First-principles data

formula & space group & method & result \\
\hline
Cr3 La5 O18 Tc3 & P1 & r2SCAN & average volume per atom 12 A^3/atom \\
Ga2SiSe4 & I222 & r2SCAN & mass density 4.27 g/cc; energy above the convex hull of competing phases 121 meV per atom; cohesive energy Ec 3.42 eV/atom \\
Cu2 Mn1 O4 & P21 & r2SCAN & theoretical minimum direct band gap 0.75 eV \\
P1 Re1 Ru1 & Pnma & r2SCAN & bulk modulus 294 GPa \\